First-principles data

With DFT (LDA), we obtain for CdPb4S5 [I4/mmm] an electron band mass of 0.23 m_0.
With DFT-PBEsol, we obtain for H4MnAs3NS6 [R3] (remark: doubtful) an electron band mass of 0.85 m_0.
With DFT-r2SCAN, we obtain for Ca2LaAg2Al7 [R-3m] a density of states within about 0.4 eV of the Fermi energy of 0.383 states/eV per atom.
With DFT-HSE06, we obtain for Mg2ZnHgSe4 [Cm] (+1% uniaxial strain along [100]) a mean atomic volume of 26.3 Å³ per atom.